Computed values

The (10-12) face of hexagonal ScPdSn in P-62c was studied in r2SCAN, where its surface energy equals 1.2 J/m².

antiperovskite Yb3PbO was studied in r2SCAN, where its ΔEf equals -1.7 eV atom⁻¹.

Within Boltzmann equation in r2SCAN+rVV10, chalcopyrite magnesium silicon arsenide in I-42d is found to have a coherence fraction κC/(κP + κC) at 300 K from r2SCAN BTE calculations of 0.65 %, a κL,max/κL,min (r2SCAN+vdW, 300 K) of 1.01, a lowest directional κL at 300 K (r2SCAN+vdW) of 19.69 W m⁻¹ K⁻¹, a mean relative phonon linewidth at 300 K (dispersion-corrected r2SCAN) of 0.5 % and a directionally averaged lattice thermal conductivity κL at 300 K from the r2SCAN phonon BTE of 19.75 W m⁻¹ K⁻¹.

The (001) surface of Sr(SH)I in Pnma was studied in r2SCAN+rVV10, where its VBM depth below vacuum equals 6.2 eV.

Ti4Ni4Si7 in I4/mmm was studied in r2SCAN, where its volume per atom equals 13 A^3/atom.

The (01-15) surface of TiNb4Mo3 in R-3m was studied in PBEsol, where its surface energy equals 2.8 J/m².

Within r2SCAN, Y2Ti2O7 in P21/c (remark: without LO-TO splitting) is found to have a highest phonon wavenumber at q = 0 (without LO–TO splitting) of 933 cm-1.

Co3GaGe2 in P6/mmm was studied in r2SCAN, where its maximum on-site magnetic moment equals 0.92 μ_B, its μ0M equals 0.00 T, its magnitude of the spin polarisation of the Fermi-level density of states equals 0.00 % and its magnetic energy difference ΔE = E_other − EFM (lowest-energy other order) equals -18 meV per magnetic atom.

tetragonal CuBe2GaS4 in I-4 (window: 150 450) was studied in HSE06, where its wavenumber of the most intense Raman band in the 150–450 cm⁻¹ region at the HSE06 level equals 362 cm-1, its Raman scattering efficiency of the strongest peak in the 150–450 cm⁻¹ range (HSE06) equals 341.3 10⁻⁹ per cm and steradian, its total Raman dS/dΩ (HSE06, non-LO modes, 150–450 cm⁻¹) equals 984.4 10⁻⁹ per cm and steradian, its area of the dominant Raman band in the 150–450 cm⁻¹ window normalised to the whole-spectrum area, from the HSE06 hybrid functional equals 33 % and its ω_max(Γ) in HSE06 without LO-TO splitting equals 568 cm-1.

GeSi7 in P-43m was studied in HSE06, where its calculated energy gap equals 0.9 eV.

Within r2SCAN+rVV10, rhombohedral La2TeBr2 in R-3m is found to have a ΔEf of -1.9 eV atom⁻¹.

Within r2SCAN+DMFT at 600 K with a fixed double counting, paramagnetic, with an assumed rate for phonons, tetragonal Fe6Ga2C in P4/mmm is found to have a DMFT resistivity at 600 K of 125 μΩ cm and a DMFT Seebeck coefficient at 600 K of 3.9 μV K⁻¹.

inverse spinel dizinc stannate in Imma was studied in r2SCAN+rVV10, where its ΔEf equals -1.8 eV atom⁻¹.

Within r2SCAN, Ti2NbC in C2/m is found to have a r2SCAN Fermi-surface spread of the superconducting gap Δk, including any spin-orbit correction of 88 %, an intrinsic London penetration depth from r²SCAN, with any correction for spin-orbit coupling of 60 nm, a clean-limit coherence length (r2SCAN, with any SOC correction) of 77 nm, a λep⟨(ħω)²⟩ in r²SCAN, including any correction for spin–orbit coupling of 414 meV² and an ω_log of 16.4 meV.

Within r2SCAN+rVV10, orthorhombic LiGaTeS in Pna2_1 is found to have a compression modulus of 39 GPa.

rhombohedral BiCuP2S6 in R-3 was studied in HSE06, on the structure from r2SCAN+rVV10, where its ε∞ (HSE06) equals 6.65.

Within r2SCAN, the (01-18) face of rhombohedral Fe3Co2 in R-3m is found to have a vacuum work function of 4.5 eV.

Within r2SCAN+rVV10, ZrTe in P-6m2 is found to have a ΔEf of -1.1 eV atom⁻¹.

orthorhombic barium zinc fluoride in Cmc2_1 was studied in r2SCAN+rVV10, where its crystal density equals 5.33 g/cc, its formation energy with respect to competing phases equals 7 meV atom⁻¹ and its cohesive energy per atom equals 4.69 eV atom⁻¹.

Within r2SCAN, the (21-30) face of hexagonal Ni2NbGa in P6_3/mmc is found to have a surface energy of 2.4 J/m².

Within r2SCAN, tetragonal SrAu2Al2 in P4/nmm is found to have a magnetic moment of 0.0 μB per atom.

Within r2SCAN, monoclinic BaAs2 in Pc is found to have a λ (r2SCAN, 0.05 holes/atom) of 1.126, an Allen–Dynes log-average phonon frequency (0.05 holes/atom, r2SCAN) of 8.3 meV, a r2SCAN superconducting transition temperature from anisotropic theory with 0.05 holes per atom of 8.8 K and a superconducting critical temperature Tc at a hole concentration of 0.05 per atom in r2SCAN of 8.1 K.

Within r2SCAN, cubic Mn3SnC in Pm-3m is found to have an integrated solar absorptance A_sol of an optically flat surface of 46 %, a luminous transmittance in daylight (200 nm film) of 0.00 %, a plasmonic quality factor −ε1/ε2 at 555 nm of 0.00 and a reflectivity at 555 nm of 48 %.

Within r2SCAN, Ag2GaBO4 in I-4 is found to have an aa component of the lattice thermal conductivity tensor at 300 K (BTE with r2SCAN force constants) of 1.60 W m⁻¹ K⁻¹, a phonon thermal conductivity along b at 300 K from r²SCAN Boltzmann transport calculations of 1.60 W m⁻¹ K⁻¹, a κL,c(300 K) from DFT (r2SCAN) + phonon BTE of 1.22 W m⁻¹ K⁻¹, a thermal-conductivity-weighted median phonon mean free path at 300 K from r2SCAN BTE calculations of 4.4 nm, an isotropic average of the lattice thermal conductivity tensor at 300 K without isotopic disorder (phonon Boltzmann equation, r2SCAN meta-GGA) of 1.48 W m⁻¹ K⁻¹ and a 4ph scattering rate Γ_4ph normalised by the total rate for heat-carrying modes at 300 K (BTE with r2SCAN force constants) of 31.6 %.

monoclinic Mg3WO6 in P2_1/c was studied in G0W0 from r2SCAN, where its G₀W₀ onset energy for fast impact ionization by hot electrons equals 10.32 eV, its calculated G₀W₀ bandgap Eg entering the impact ionisation rates equals 5.43 eV, its onset energy of fast impact ionization for holes (G0W0) equals 16.8 eV and its G0W0 electron lifetime at 15 eV above the CBM equals 1.85 fs.

Within strained cells' stresses (r2SCAN), Ga2SiTe in P-4m2 (temperature: 600, bands: hse06, carriers: electrons, doping: 19) is found to have a longitudinal elastic constant cl (input to AMSET) of 106 GPa.

ScSbS3 in P21/m was studied in r2SCAN+D4, where its largest principal value of the lattice thermal conductivity tensor at 300 K from r²SCAN with van der Waals interactions equals 8.7 W m⁻¹ K⁻¹.

Within HSE06, orthorhombic BaLu2O4 in Cmcm is found to have a HSE06 lattice thermal conductivity in the a direction at 300 K from the phonon BTE of 9.27 W m⁻¹ K⁻¹, a b-axis lattice thermal conductivity at 300 K (HSE06, phonon BTE) of 5.96 W m⁻¹ K⁻¹, a lattice part of the thermal conductivity parallel to c at 300 K (Boltzmann transport theory, HSE06 hybrid DFT) of 5.62 W m⁻¹ K⁻¹, a phonon MFP at 50% of cumulative κL at 300 K from the HSE06 Boltzmann transport equation of 24.8 nm, a HSE06-BTE average κ_lat at 300 K with no isotope scattering of 6.96 W m⁻¹ K⁻¹ and a fractional four-phonon scattering rate Γ4/Γ_tot of heat-carrying phonons at 300 K from the HSE06 Boltzmann transport equation (BTE) of 7.0 %.

orthorhombic Gd2WO6 in P2_12_12_1 was studied in r2SCAN, where its shear modulus equals 61 GPa and its modulus of elasticity in tension equals 161 GPa.

arsenopyrite-type RuSbS was studied in r2SCAN+rVV10, where its magnetic moment equals 0.0 μB per atom.

Within r2SCAN, orthorhombic YAuIn2 in Cmcm is found to have a volume per atom of 23 A^3/atom.

Within HSE06, on the structure from r2SCAN0, cubic scandium(III) oxide in Ia-3 is found to have an ε∞ (HSE06) of 3.93. In experiments on it, the electronic permittivity is 4 (from n squared).